Q: What does harmonic transition-state theory on r²SCAN+rVV10//rev-vdW-DF2 give for splitting of CHCHCHCCCHO* into co-products CHCCCHO* and C₂H₂* on the (110) face of molybdenum (remark: the same calculation in rev-vdW-DF2 missed its lab check on barriers)?
A: The log10 of the forward rate coefficient in s⁻¹ at 200 °C is 9.8, the log10 of the forward rate coefficient in s⁻¹ at 300 °C is 10.4, the log10 of the forward rate coefficient in s⁻¹ at 400 °C is 10.8 and the lg(k_rev/s⁻¹) at 300 °C, site-normalised, unit coverages is -0.2.

Q: What does harmonic transition-state theory on rev-vdW-DF2 give for CH₃C(C)C(CH₃)O* + O* → CH₃C(C)C(CH₂)O* + OH* on Ru(0001) (remark: this method missed its lab check on barriers; the barrier may be too low, as DFT didn't follow the whole path)?
A: The lg(kf/s⁻¹) at 200 °C, site-normalised, unit coverages is -0.1, the lg(kf/s⁻¹) at 300 °C, site-normalised, unit coverages is 2.1, the lg(kf/s⁻¹) at 400 °C, site-normalised, unit coverages is 3.5 and the lg(k_rev/s⁻¹) at 300 °C, site-normalised, unit coverages is 6.4.